| compound | theory | remark | result |
|---|---|---|---|
| CaIr2P2(10-10) (P3221) on a MnTe(11-20) (P63/mmc) substrate | r2SCAN+rVV10 with HSE06 band edges | - | band offset VBM(CaIr2P2) − VBM(MnTe) -0.14 eV; band offset CBM(CaIr2P2) − CBM(MnTe) -0.54 eV |
| Sr3SiO5(110) (P4/ncc) on a Rb2Se(111) (Fm-3m) substrate | r2SCAN+rVV10 with HSE06 band edges | - | band offset VBM(Sr3SiO5) − VBM(Rb2Se) -1.01 eV; band offset CBM(Sr3SiO5) − CBM(Rb2Se) 1.97 eV |
| R-3c PrAlO3(10-11) on I41/amd TaBO4(110) | r2SCAN+rVV10 with HSE06 band edges | 4f levels left out | band offset VBM(PrAlO3) − VBM(TaBO4) 0.39 eV; band offset CBM(PrAlO3) − CBM(TaBO4) 0.54 eV |
| Ba3Nb2O8(0001) (R-3m) on a SrCO3(001) (Pnma) substrate | r2SCAN+rVV10 with HSE06 band edges | - | band offset VBM(Ba3Nb2O8) − VBM(SrCO3) 0.05 eV; band offset CBM(Ba3Nb2O8) − CBM(SrCO3) -0.17 eV |